Simulation summary

Q: What does HSE06-D3(BJ)//r²SCAN+rVV10 give for a neutral S atom on Si's site in Br-terminated Si(001)-(2×1) (cell cross-section 2.36 nm² parallel to the surface) (remark: r2SCAN+rVV10 missed its lab check; its electronic state is in doubt)?
A: The segregation energy to the 3rd atomic layer from the 9th, between the dimer rows (negative = energetically favored) is 0.05 eV and the segregation energy from the ninth atomic layer to the top atomic layer, with that site's Br released to the gas as ½ Br₂, negative if favourable is -0.11 eV.

Q: What does r²SCAN+rVV10 give for a neutral Si atom on C's site in bare diamond(001)-2×1 (cell cross-section 1.01 nm² parallel to the surface) (remark: this method missed its lab check; its electronic state is in doubt)?
A: The segregation energy to the 3rd atomic layer from the 9th, between the dimer rows (negative = energetically favored) is -2.11 eV.